First-principles data

P-6m2 GaSe(0001) on R3m MoS2(0001) | r2SCAN+rVV10 | work per unit area to separate the interface into two free surfaces: 0.27 J m-2 | closest atomic contact across the interface: 3.54 Å | interface dipole Δ: -0.08 eV